[TM] La₂BiSbO₈ (C2) (remark: doubtful: it includes the strain energy of another functional's geometry): energy of mixing from LaBiO4 and LaSbO4 in the C2/c structure = 7.012 meV/atom